Computed values

Calculations on iron monoaluminide (space group P4/mmm) with r2SCAN yield a strongest Raman line efficiency of 0 ×10⁻⁹ per cm per sr and a total Raman efficiency of 0 ×10⁻⁹ per cm per sr.